DFT results

SG4 predicts that cubic NiAlP [F-43m, No. 216] has a single-crystal elastic constant C44 of 77.57 GPa, a Poisson's ratio νH in the Hill approximation of 0.351, a longitudinal wave velocity of the polycrystalline aggregate of 6.690 km/s, a polycrystalline transverse sound velocity of 3.203 km/s and a ΘD (elastic) of 453.0 K.
DFT (LDA) predicts that InGaAlN3 [P3m1] (+2% uniaxial strain along [0001], other dimensions held) has a calculated smallest valence-to-conduction band gap at the same k-point of 0.680 eV.
vdW-DF-cx gives tetragonal BaVNiP2 [I-4m2, No. 119] (remark: doubtful: it includes the strain energy of another functional's geometry) a formation energy from the elements of -0.95 eV/atom.
DFT-PBEsol predicts that cubic VPd3Se4 [P-43m, No. 215] (constrained to the VNi3Se4 lattice) has a mean distance to the closest neighbouring atom of 2.398 Å and an average distance from the Pd site to its 4 nearest neighbors of 2.382 Å.
r2SCAN-L predicts that tetragonal Rh5Ni [P4/mmm, No. 123] (uniaxial strain ε = -2% along [001]) has a N(E) within ~0.2 eV of EF of 1.457 states/eV per atom, a ΔE vs. the undeformed cell of 3.836 meV per atom and a σ (uniaxial, tension positive) of -4.736 GPa.
SOGGA gives Cu3BiS4 [P-43m] a formation energy from the elements of -0.21 eV/atom.
PET-OMAD-S+D3(BJ) (machine-learned potential) predicts that rock-salt barium oxide (-0.5% (110) biaxial strain) has an average volume per atom of 20.2 Å³/atom.
MACE-MPA-0 (machine-learned potential) predicts that TaNbPt2Pd8 [C2/m] has a polycrystalline transverse sound velocity of 2.443 km/s and a ΘD (elastic) of 325.4 K.
r2SCAN+rVV10 predicts that CdI2-type silicon disulfide [P-3m1, No. 164] (uniaxial strain ε = +1.5% along [11-20]) has a ΔE vs. the undeformed cell of 2.440 meV per atom and a σ (uniaxial, tension positive) of 2.863 GPa.
HSEsol predicts that cubic NiSi (nickel monosilicide) [P213, No. 198] (constrained to the NiGe lattice) has a lowest zone-center optical phonon frequency (negative if imaginary) of 82.04 1/cm.
DFT-r2SCAN gives rhombohedral PbSi3CGe3 [R3m, No. 160] a density of 5.247 g cm⁻³, a mean distance to the closest neighbouring atom of 2.255 Å, an a of 3.879 Å, a unit-cell parameter c of 37.98 Å and an average distance from the Pb site to its 3 nearest neighbors of 2.373 Å.
DFT-HSE06 gives orthorhombic Rb2PdClF2Br [Amm2, No. 38] a calculated bandgap of 3.09 eV.
DFT-PBEsol predicts that monoclinic SrMgO4 [C2, No. 5] has a polycrystalline transverse sound velocity of 3.094 km/s and a ΘD (elastic) of 450.0 K.
SOGGA11 predicts that SnHg3ZnTe5 [R3m] has an average electron effective mass of 0.16 m_0.
r2SCAN+D3(BJ) gives monoclinic HfS3 (hafnium trisulfide) [P21/m, No. 11] (uniaxial strain ε = +1% along [100]) a lowest zone-center optical phonon frequency (negative if imaginary) of 70.93 1/cm.
rVV10 gives trigonal TaWMo2S8 [P3m1, No. 156] (+1% (0001) biaxial strain) (remark: without LO-TO splitting) a highest phonon wavenumber at q = 0 (without LO–TO splitting) of 429 1/cm.
PET-OMAD-S+D3(BJ) (machine-learned potential) predicts that trigonal Mg2Al2Se3Te2 [P-3m1, No. 164] has a VRH shear modulus G of 21.38 GPa, an E_Hill of 54.61 GPa, a single-crystal elastic constant C11 of 83.46 GPa, a single-crystal elastic constant C12 of 31.50 GPa, a single-crystal elastic constant C13 of 19.60 GPa and a single-crystal elastic constant C33 of 64.54 GPa.
HISS+SOC gives rhombohedral Ba3Bi2 [R-3, No. 148] (constrained to the Sr3Bi2 lattice) (remark: doubtful: the gap is so narrow that the bands may be crossed or inverted) a calculated smallest valence-to-conduction band gap at the same k-point of 0.096 eV.
HISS gives NiCu [Pm-3m] an average volume per atom of 11.6 Å³/atom.
DFT-PBEsol predicts that monoclinic InGa2NSb2 [Cm, No. 8] (remark: without LO-TO splitting) has a highest phonon wavenumber at q = 0 (without LO–TO splitting) of 550 1/cm.
PBEsol+DMFT gives Ti4CoPd [P4/mmm] a largest screened d-shell local moment in the paramagnetic phase of 0.338 Bohr magnetons, a largest instantaneous d-shell magnetic moment of 1.668 Bohr magnetons and a quasiparticle mass enhancement of 1.331.
DFT-HSE06 predicts that orthorhombic Al3Ga2N4P [Imm2, No. 44] (remark: doubtful) has a hole conductivity effective mass (directional harmonic mean) of 0.385 m_0.
TASK predicts that cubic CsPN2 [Fd-3m, No. 227] has a calculated bandgap of 4.17 eV.
DFT-r2SCAN gives HgCd5S2Te4 [P3m1] a hole conductivity effective mass (directional harmonic mean) of 0.190 m_0.
DFT-PBEsol gives NaLi2Zr3Rh3Sn3 [Imm2] (remark: doubtful) an average electron effective mass of 2.35 m_0.
r2SCAN+D3(BJ) predicts that rhombohedral ordered AlP0.8Sb0.2 [R3m, No. 160] has a formation energy from the elements of -0.57 eV/atom.
SOGGA predicts that tetragonal TaVCu6Zn4 [I4/mmm, No. 139] (at p = 20 GPa) has an average volume per atom of 11.4 Å³/atom.
DFT-PBEsol predicts that orthorhombic Cd2ZnS2Se [Imm2, No. 44] (remark: without LO-TO splitting) has a highest phonon wavenumber at q = 0 (without LO–TO splitting) of 306 1/cm.
LDA+SOC predicts that triclinic GaPS2Se2 [P1, No. 1] has a calculated smallest valence-to-conduction band gap at the same k-point of 2.135 eV.
rVV10 predicts that trigonal Hf3S3Se2Te [P3m1, No. 156] (+2.25% biaxial strain in (0001), no Poisson relaxation) has a calculated bandgap of 0.00 eV.
r2SCAN+D3(BJ) gives tetragonal O (oxygen) [P42/mnm, No. 136] (at p = 4.5 GPa) (remark: without LO-TO splitting) a highest phonon wavenumber at q = 0 (without LO–TO splitting) of 1637 1/cm.
DFT-r2SCAN gives orthorhombic ordered PtGe0.5Si0.5 [Pmn21, No. 31] (constrained to the Ni2GeSi lattice) a mean distance to the closest neighbouring atom of 2.350 Å and an average distance from the Pt site to its 10 nearest neighbors of 2.519 Å.